{"compound": "ScGaO3", "space_group": "R32", "system": "(0001) biaxial strain, ε = -1.2%", "method": "PBE", "strain along the (0001) plane normal [%]": 1.030}
{"compound": "ordered Mo0.5W0.5SSe", "space_group": "P-6m2", "system": "(0001) biaxial strain, ε = +1.5%", "method": "PBE+D3(BJ)", "strain along the (0001) plane normal [%]": -0.525}
{"compound": "Y2In2AlN5", "space_group": "R-3m", "system": "(0001) biaxial strain, ε = +3%", "method": "PBEsol", "strain along the (0001) plane normal [%]": -1.697}
{"compound": "elemental sulfur (S)", "space_group": "P3_221", "system": "(0001) biaxial strain, ε = +1.5%", "method": "r2SCAN+D3(BJ)", "strain along the (0001) plane normal [%]": -0.112}
{"compound": "Co2PdNi", "space_group": "R-3m", "system": "(0001) biaxial strain, ε = -2%", "method": "PBEsol", "strain along the (0001) plane normal [%]": 1.360}
{"compound": "hcp metallic silver", "space_group": "P6_3/mmc", "system": "(0001) biaxial strain, ε = -3.6%", "method": "PBE", "strain along the (0001) plane normal [%]": 2.936}
{"compound": "ordered Sn0.125Si0.375Ge0.5", "space_group": "R3m", "system": "(0001) biaxial strain, ε = -0.75%", "method": "PBE", "strain along the (0001) plane normal [%]": 0.311}
{"compound": "ordered W0.5Mo0.5N", "space_group": "P3m1", "system": "(0001) biaxial strain, ε = -1.5%", "method": "PBE", "strain along the (0001) plane normal [%]": 0.843}
{"compound": "Zn3S2Te", "space_group": "P3m1", "system": "+1% biaxial strain in the (0001) plane", "method": "LDA", "strain along the (0001) plane normal [%]": -0.619}
{"compound": "LiErSe2", "space_group": "R-3m", "system": "(0001) biaxial strain, ε = -1.2%", "method": "PBE", "strain along the (0001) plane normal [%]": 1.032}
{"compound": "ordered In0.75Ga0.25Se0.75S0.25", "space_group": "P3m1", "system": "(0001) biaxial strain, ε = -1.5%", "method": "PBE+D3(BJ)", "strain along the (0001) plane normal [%]": 0.898}
{"compound": "ordered ZnS0.2Te0.8", "space_group": "R3m", "system": "(0001) biaxial strain, ε = +2.4%", "method": "PBEsol", "strain along the (0001) plane normal [%]": -1.463}
{"compound": "Ti3Ta3Al2C4", "space_group": "P-3m1", "system": "(0001) biaxial strain, ε = +2.4%", "method": "PBE", "strain along the (0001) plane normal [%]": -1.453}
{"compound": "ordered Ge1.5Si1.5N4", "space_group": "P-6", "system": "(0001) biaxial strain, ε = -0.8%", "method": "PBEsol", "strain along the (0001) plane normal [%]": 0.354}
{"compound": "ordered In0.8Ga0.2P0.6As0.4", "space_group": "R3m", "system": "(0001) biaxial strain, ε = -1.2%", "method": "PBEsol", "strain along the (0001) plane normal [%]": 0.730}
{"compound": "VSnPtSe6", "space_group": "P3m1", "system": "(0001) biaxial strain, ε = +2%", "method": "rev-vdW-DF2", "strain along the (0001) plane normal [%]": -2.573}
{"compound": "hcp copper", "space_group": "P6_3/mmc", "system": "(0001) biaxial strain, ε = -1.6%", "method": "PBEsol", "strain along the (0001) plane normal [%]": 1.149}
{"compound": "Al2S3", "space_group": "R-3c", "system": "+3% biaxial strain in the (0001) plane", "method": "PBE", "strain along the (0001) plane normal [%]": -1.682}
{"compound": "VNbSe4", "space_group": "P-6m2", "system": "(0001) biaxial strain, ε = -1.6%", "method": "PBE+D3(BJ)", "strain along the (0001) plane normal [%]": 0.677}
{"compound": "ordered Ga0.5Al0.5N", "space_group": "P3m1", "system": "(0001) biaxial strain, ε = +1.5%", "method": "PBE", "strain along the (0001) plane normal [%]": -0.737}
{"compound": "HfZrNbN3", "space_group": "P3m1", "system": "(0001) biaxial strain, ε = +1.6%", "method": "r2SCAN", "strain along the (0001) plane normal [%]": -1.442}
{"compound": "Ga4TeSeS2", "space_group": "P3m1", "system": "-0.8% biaxial strain in the (0001) plane", "method": "PBE+D3(BJ)", "strain along the (0001) plane normal [%]": 0.516}
{"compound": "Ba2NF", "space_group": "P-3m1", "system": "(0001) biaxial strain, ε = +4.5%", "method": "PBE", "strain along the (0001) plane normal [%]": -1.256}
{"compound": "alpha-trisilicon tetranitride", "system": "(0001) biaxial strain, ε = -1.5%", "method": "PBEsol", "strain along the (0001) plane normal [%]": 0.911}